- BiSbSe$_{3}$ (#160), +0.5% biaxial strain in the (0001) plane: PBE+D3(BJ) (remark: without LO-TO splitting) highest-frequency Γ mode without LO–TO splitting 191 1/cm
- LiSbTe$_{2}$ (#166): LDA (remark: without LO-TO splitting) highest-frequency Γ mode without LO–TO splitting 227 1/cm